interstitial Cl in amorphous In-Ga-Zn oxide (In:Ga:Zn = 3:1:1), Fermi level at the conduction band minimum, against ½Cl2 | r2SCAN (remark: a learned potential made the glass; not checked against measurements) | root-mean-square deviation of the formation energy from its site average, charge -1 0.34 eV
interstitial H in amorphous In-Ga-Zn oxide (In:Ga:Zn = 1:3:6), Fermi level at the conduction band minimum, against ½H2 | r2SCAN (remark: a learned potential made the glass; not checked against measurements; some of its traps are shallow in r2SCAN, and may ionise in a larger cell) | root-mean-square deviation of the formation energy from its site average, charge -1 0.39 eV
interstitial hydrogen in amorphous indium gallium zinc oxide (In:Ga:Zn = 1:1:2), Fermi energy at EC, chemical potential set by ½H2 | r2SCAN (remark: a learned potential made the glass; not checked against measurements; some of its traps are shallow in r2SCAN, and may ionise in a larger cell) | root-mean-square deviation of the formation energy from its site average, charge -1 0.36 eV
Cl_i in a-In-Ga-O (In:Ga = 1:2), Fermi energy at EC, chemical potential set by ½Cl2 | HSE06 (remark: a learned potential made the glass; not checked against measurements) | root-mean-square deviation of the formation energy from its site average, charge -1 0.16 eV
V_O in a-In-Ga-Zn-O (In:Ga:Zn = 2:1:1), Fermi energy at EC, chemical potential set by ½O2 | HSE06 (relaxed in HSE06) (remark: a learned potential made the glass; not checked against measurements; some of its traps are shallow in r2SCAN, and may ionise in a larger cell) | root-mean-square deviation of the formation energy from its site average, charge 0 0.40 eV
interstitial F in amorphous InGaZnO4, Fermi level at the conduction band minimum, against ½F2 | DD-PBE0 (remark: a learned potential made the glass; not checked against measurements) | root-mean-square deviation of the formation energy from its site average, charge -1 0.24 eV
N_O in amorphous In-Ga-Zn-O (In:Ga:Zn = 2:3:1), EF − E_CBM = 0, vs. ½N2 and ½O2 | HSE06 (remark: a learned potential made the glass; not checked against measurements, and a related check on crystals missed) | root-mean-square deviation of the formation energy from its site average, charge +1 0.46 eV | root-mean-square deviation of the formation energy from its site average, charge -1 0.16 eV
interstitial chlorine in amorphous indium gallium zinc oxide (In:Ga:Zn = 5:1:6), Fermi energy at EC, chemical potential set by ½Cl2 | HSE06 (relaxed in HSE06) (remark: a learned potential made the glass; not checked against measurements) | root-mean-square deviation of the formation energy from its site average, charge -1 0.38 eV
interstitial hydrogen in amorphous indium gallium zinc oxide (In:Ga:Zn = 5:1:3), Fermi energy at EC, chemical potential set by ½H2 | HSE06 (remark: a learned potential made the glass; not checked against measurements) | root-mean-square deviation of the formation energy from its site average, charge +1 0.26 eV | standard deviation of the formation energy over sites in charge state -1 (only hydride configurations counted for charge -1) 0.21 eV
V_O filled by one H in amorphous In-Zn-O, In:Zn = 1:3, EF − E_CBM = 0, vs. ½O2 and ½H2 | HSE06 (relaxed in HSE06) (remark: a learned potential made the glass; not checked against measurements; some of its traps are shallow in r2SCAN, and may ionise in a larger cell) | root-mean-square deviation of the formation energy from its site average, charge -1 0.38 eV
amorphous In2O3 containing an H_i defect, Fermi energy at EC, chemical potential set by ½H2 | DD-PBE0 (remark: a learned potential made the glass; not checked against measurements) | root-mean-square deviation of the formation energy from its site average, charge +1 0.24 eV | standard deviation of the formation energy over sites in charge state -1 (only hydride configurations counted for charge -1) 0.29 eV
interstitial hydrogen in amorphous indium gallium zinc oxide (In:Ga:Zn = 4:1:1), Fermi energy at EC, chemical potential set by ½H2 | HSE06 (remark: a learned potential made the glass; not checked against measurements) | root-mean-square deviation of the formation energy from its site average, charge +1 0.18 eV | standard deviation of the formation energy over sites in charge state -1 (only hydride configurations counted for charge -1) 0.29 eV
interstitial hydrogen in amorphous indium gallium zinc oxide (In:Ga:Zn = 2:1:2), Fermi energy at EC, chemical potential set by ½H2 | HSE06 (relaxed in HSE06) (remark: a learned potential made the glass; not checked against measurements; some of its traps are shallow in r2SCAN, and may ionise in a larger cell) | root-mean-square deviation of the formation energy from its site average, charge -1 0.38 eV
Cl_O in amorphous In-Ga-Zn-O (In:Ga:Zn = 1:1:4), EF − E_CBM = 0, vs. ½Cl2 and ½O2 | HISS (remark: a learned potential made the glass; not checked against measurements; some of its traps are shallow in r2SCAN, and may ionise in a larger cell) | root-mean-square deviation of the formation energy from its site average, charge -1 0.63 eV
F_O in amorphous In-Ga-Zn-O (In:Ga:Zn = 1:2:1), EF − E_CBM = 0, vs. ½F2 and ½O2 | HISS (remark: a learned potential made the glass; not checked against measurements; some of its traps are shallow in r2SCAN, and may ionise in a larger cell) | root-mean-square deviation of the formation energy from its site average, charge -1 0.40 eV
V_O filled by one H in amorphous In-Ga-O, In:Ga = 1:5, EF − E_CBM = 0, vs. ½O2 and ½H2 | r2SCAN (remark: a learned potential made the glass; not checked against measurements) | root-mean-square deviation of the formation energy from its site average, charge +1 0.35 eV
an O vacancy holding one H in amorphous Ga-Zn oxide (Ga:Zn = 1:1), Fermi level at the conduction band minimum, against ½O2 and ½H2 | HSE06 (remark: a learned potential made the glass; not checked against measurements; some of its traps are shallow in r2SCAN, and may ionise in a larger cell) | root-mean-square deviation of the formation energy from its site average, charge -1 0.42 eV
Cl_i in a-Ga-Zn-O (Ga:Zn = 1:5), Fermi energy at EC, chemical potential set by ½Cl2 | r2SCAN (remark: a learned potential made the glass; not checked against measurements) | root-mean-square deviation of the formation energy from its site average, charge -1 0.32 eV
O-site vacancy in 2:1 In:Ga amorphous oxide (cation atomic ratio), Fermi energy at EC, chemical potential set by ½O2 | HSE06 (relaxed in HSE06) (remark: a learned potential made the glass; not checked against measurements; some of its traps are shallow in r2SCAN, and may ionise in a larger cell) | root-mean-square deviation of the formation energy from its site average, charge 0 0.45 eV
N on O's site in amorphous In-Ga-Zn oxide (In:Ga:Zn = 1:4:1), Fermi level at the conduction band minimum, against ½N2 and ½O2 | HSE06 (relaxed in HSE06) (remark: a learned potential made the glass; not checked against measurements, and a related check on crystals missed) | root-mean-square deviation of the formation energy from its site average, charge +1 0.42 eV | root-mean-square deviation of the formation energy from its site average, charge 0 0.21 eV | root-mean-square deviation of the formation energy from its site average, charge -1 0.31 eV
F_i in a-In-Ga-O (In:Ga = 3:1), Fermi energy at EC, chemical potential set by ½F2 | DD-PBE0 (remark: a learned potential made the glass; not checked against measurements) | root-mean-square deviation of the formation energy from its site average, charge -1 0.22 eV
F_O in amorphous In-Ga-Zn-O (In:Ga:Zn = 4:2:3), EF − E_CBM = 0, vs. ½F2 and ½O2 | HSE06 (remark: a learned potential made the glass; not checked against measurements; some of its traps are shallow in r2SCAN, and may ionise in a larger cell) | root-mean-square deviation of the formation energy from its site average, charge -1 0.47 eV
V_O filled by one H in amorphous In-Ga-O, In:Ga = 1:1, EF − E_CBM = 0, vs. ½O2 and ½H2 | DD-PBE0 (remark: a learned potential made the glass; not checked against measurements; some of its traps are shallow in r2SCAN, and may ionise in a larger cell) | root-mean-square deviation of the formation energy from its site average, charge -1 0.49 eV
interstitial Cl in amorphous In-Ga-Zn oxide (In:Ga:Zn = 10:1:1), Fermi level at the conduction band minimum, against ½Cl2 | DD-PBE0 (remark: a learned potential made the glass; not checked against measurements) | root-mean-square deviation of the formation energy from its site average, charge -1 0.51 eV